DFT results

compound, space group, functional, remark, energy of mixing from SnMoSe4 and SnMoS4 in the P21/m structure [meV/atom]
SnMoSe2S2, Pm, PBE+D3(BJ), doubtful: the cell and its end members may not have kept one structure, 3.729